Simulation summary

PtRhNi₂ in I4̄m2 by DFT-r2SCAN → average interband dielectric loss factor ε″ over the 800–2500 nm band 66
RhSe in Cmcm by r²SCAN+rVV10 → average interband dielectric loss factor ε″ over the 800–2500 nm band 19
Sn₃CuHf₅ in P6₃/mcm by DFT-r2SCAN → average interband dielectric loss factor ε″ over the 800–2500 nm band 27
WMo5 in Cmmm by DFT-r2SCAN → average interband dielectric loss factor ε″ over the 800–2500 nm band 20